[r2SCAN] Ba2Si in Pnma, at 300 K: phonon frequency below which 50% of the heat is carried for a grain size of 100 nm = 38 1/cm, phonon frequency below which 90% of the heat is carried for a grain size of 100 nm = 92 1/cm
[r2SCAN] beryl (Be3Al2Si6O18), at 300 K: phonon frequency below which 50% of the heat is carried for a grain size of 100 nm = 111 1/cm, phonon frequency below which 90% of the heat is carried for a grain size of 100 nm = 304 1/cm
[r2SCAN+rVV10] Si(SO4)2 in C2/m, at 300 K: phonon frequency below which 50% of the heat is carried for a grain size of 100 nm = 135 1/cm, phonon frequency below which 90% of the heat is carried for a grain size of 100 nm = 294 1/cm
[r2SCAN] Dy2OS2 in Pnma, at 600 K: phonon frequency below which 50% of the heat is carried for a grain size of 100 nm = 57 1/cm, phonon frequency below which 90% of the heat is carried for a grain size of 100 nm = 197 1/cm
[r2SCAN] K4Al3Si3O12 in P-43n, at 600 K: phonon frequency below which 50% of the heat is carried for a grain size of 100 nm = 65 1/cm, phonon frequency below which 90% of the heat is carried for a grain size of 100 nm = 486 1/cm
[r2SCAN] KTb2CuS4 in Cmcm, at 600 K: phonon frequency below which 50% of the heat is carried for a grain size of 100 nm = 52 1/cm, phonon frequency below which 90% of the heat is carried for a grain size of 100 nm = 99 1/cm
[r2SCAN] MgZrPt2Bi2 in I-42d, at 300 K: phonon frequency below which 50% of the heat is carried for a grain size of 100 nm = 46 1/cm, phonon frequency below which 90% of the heat is carried for a grain size of 100 nm = 86 1/cm
[r2SCAN] antiperovskite Ca3BiN, at 600 K: phonon frequency below which 50% of the heat is carried for a grain size of 100 nm = 114 1/cm, phonon frequency below which 90% of the heat is carried for a grain size of 100 nm = 304 1/cm
[r2SCAN] Nd3BeCrS7 in P63, at 600 K: phonon frequency below which 50% of the heat is carried for a grain size of 100 nm = 46 1/cm, phonon frequency below which 90% of the heat is carried for a grain size of 100 nm = 173 1/cm
[r2SCAN+rVV10] Ba2MgAsP in Cmc21, at 300 K: phonon frequency below which 50% of the heat is carried for a grain size of 100 nm = 47 1/cm, phonon frequency below which 90% of the heat is carried for a grain size of 100 nm = 173 1/cm
[r2SCAN] CaAlGeF in P4/nmm, at 600 K: phonon frequency below which 50% of the heat is carried for a grain size of 100 nm = 96 1/cm, phonon frequency below which 90% of the heat is carried for a grain size of 100 nm = 278 1/cm
[r2SCAN] NaNdS2 in R-3m, at 300 K: phonon frequency below which 50% of the heat is carried for a grain size of 100 nm = 75 1/cm, phonon frequency below which 90% of the heat is carried for a grain size of 100 nm = 139 1/cm
[r2SCAN] Mg6SeS5 in C2/m, at 300 K: phonon frequency below which 50% of the heat is carried for a grain size of 100 nm = 103 1/cm, phonon frequency below which 90% of the heat is carried for a grain size of 100 nm = 253 1/cm
[r2SCAN] Cs4Mg3H10 in Cmce, at 300 K: phonon frequency below which 50% of the heat is carried for a grain size of 100 nm = 36 1/cm, phonon frequency below which 90% of the heat is carried for a grain size of 100 nm = 74 1/cm
[r2SCAN] TbNbO4 in C2/c, at 300 K: phonon frequency below which 50% of the heat is carried for a grain size of 100 nm = 86 1/cm, phonon frequency below which 90% of the heat is carried for a grain size of 100 nm = 363 1/cm
[r2SCAN] half-Heusler LiZnAs, at 300 K: phonon frequency below which 50% of the heat is carried for a grain size of 100 nm = 80 1/cm, phonon frequency below which 90% of the heat is carried for a grain size of 100 nm = 127 1/cm
[r2SCAN] double perovskite Ca2MgWO6, at 300 K: phonon frequency below which 50% of the heat is carried for a grain size of 100 nm = 83 1/cm, phonon frequency below which 90% of the heat is carried for a grain size of 100 nm = 300 1/cm
[r2SCAN+rVV10] Tl2PbZrS4 in C2/c, at 300 K: phonon frequency below which 50% of the heat is carried for a grain size of 100 nm = 28 1/cm, phonon frequency below which 90% of the heat is carried for a grain size of 100 nm = 152 1/cm
[r2SCAN+U] CoGa(BO3)2 in R-3, at 600 K: phonon frequency below which 50% of the heat is carried for a grain size of 100 nm = 143 1/cm, phonon frequency below which 90% of the heat is carried for a grain size of 100 nm = 351 1/cm
[r2SCAN] CaAl2O(BO3)2 in R-3c, at 300 K: phonon frequency below which 50% of the heat is carried for a grain size of 100 nm = 120 1/cm, phonon frequency below which 90% of the heat is carried for a grain size of 100 nm = 300 1/cm
[r2SCAN+U] MnF3 in C2/c, at 600 K: phonon frequency below which 50% of the heat is carried for a grain size of 100 nm = 83 1/cm, phonon frequency below which 90% of the heat is carried for a grain size of 100 nm = 330 1/cm
[r2SCAN] RbTlO2 in R-3m, at 300 K: phonon frequency below which 50% of the heat is carried for a grain size of 100 nm = 77 1/cm, phonon frequency below which 90% of the heat is carried for a grain size of 100 nm = 211 1/cm
[r2SCAN+rVV10] Na2MnGe2Se6 in I4/mcm, at 300 K: phonon frequency below which 50% of the heat is carried for a grain size of 100 nm = 32 1/cm, phonon frequency below which 90% of the heat is carried for a grain size of 100 nm = 118 1/cm
[r2SCAN] CuTi2O5 in C2/c, at 300 K: phonon frequency below which 50% of the heat is carried for a grain size of 100 nm = 102 1/cm, phonon frequency below which 90% of the heat is carried for a grain size of 100 nm = 322 1/cm
[r2SCAN] TiMnNiAl in F-43m, at 600 K: phonon frequency below which 50% of the heat is carried for a grain size of 100 nm = 170 1/cm, phonon frequency below which 90% of the heat is carried for a grain size of 100 nm = 269 1/cm
[r2SCAN] AgBS2 in I-42d, at 600 K: phonon frequency below which 50% of the heat is carried for a grain size of 100 nm = 77 1/cm, phonon frequency below which 90% of the heat is carried for a grain size of 100 nm = 358 1/cm
[r2SCAN] ScSnNbO6 in P42nm, at 300 K: phonon frequency below which 50% of the heat is carried for a grain size of 100 nm = 107 1/cm, phonon frequency below which 90% of the heat is carried for a grain size of 100 nm = 248 1/cm
[r2SCAN] VCoAs in Pnma, at 300 K: phonon frequency below which 50% of the heat is carried for a grain size of 100 nm = 124 1/cm, phonon frequency below which 90% of the heat is carried for a grain size of 100 nm = 228 1/cm
[r2SCAN] CeN in Fm-3m, at 600 K: phonon frequency below which 50% of the heat is carried for a grain size of 100 nm = 100 1/cm, phonon frequency below which 90% of the heat is carried for a grain size of 100 nm = 266 1/cm
[r2SCAN] AuInCr4S8 in F-43m, at 300 K: phonon frequency below which 50% of the heat is carried for a grain size of 100 nm = 134 1/cm, phonon frequency below which 90% of the heat is carried for a grain size of 100 nm = 209 1/cm
[r2SCAN+rVV10] Rb2TeSe4 in C2/m, at 300 K: phonon frequency below which 50% of the heat is carried for a grain size of 100 nm = 38 1/cm, phonon frequency below which 90% of the heat is carried for a grain size of 100 nm = 102 1/cm
[r2SCAN+rVV10] BaMnS2 in Cmcm, at 300 K: phonon frequency below which 50% of the heat is carried for a grain size of 100 nm = 72 1/cm, phonon frequency below which 90% of the heat is carried for a grain size of 100 nm = 187 1/cm